DFT results

Crystal	Space group	Case	Method	Result
rhombohedral Sn2K2O3	-	(0001) face	r2SCAN	specific surface energy 0.29 J/m2
Al2ZnCu3Si5AsP12	I-4	-	r2SCAN	crystallographic density Dx 3.35 g/cm^3; energy relative to the most stable decomposition products 28 meV per atom; cohesive energy 3.97 eV atom⁻¹
ordered Ge0.25Si0.75C	P63mc	-	HSE06	computed minimum direct band gap 3.25 eV; computed Eg (with SOC) 3.20 eV
Hf4KN5	R-3m	-	r2SCAN+rVV10	crystallographic density Dx 10.67 g/cm^3; energy relative to the most stable decomposition products 23 meV per atom; cohesive energy 6.95 eV atom⁻¹; Fermi-level density of states 0.15 per eV per atom